TASK predicts that an N vacancy near the Si3N4/polar-Al0.25Ga0.75N interfaces (0.8 Å deep in Al0.25Ga0.75N from interface 2, the N-polar (000-1) face of Al0.25Ga0.75N in contact with Si3N4, coordinated by 3 Ga and 1 Si) (remark: one site in one model; shallow levels aren't counted) has a q(EF = E_VBM), Al0.25Ga0.75N of 3 e and an equilibrium charge state with EF at the conduction band edge of Al0.25Ga0.75N of -1 e. DFT (r2SCAN) predicts that a Ga dangling bond (backed by three N) with Si in place of the Ga near the interface of Al2O3 on Al0.25Ga0.75N(0001) (0.8 Å into the Al0.25Ga0.75N from interface 1, the Ga face, (0001), of Al0.25Ga0.75N against Al2O3) (remark: one site in one model; shallow levels aren't counted; the defect moves or rebonds away from this site; its depth differs with its charge) has a q(EF = E_VBM), Al0.25Ga0.75N of 2 e and an equilibrium charge state with EF at the conduction band edge of Al0.25Ga0.75N of 0.00 e.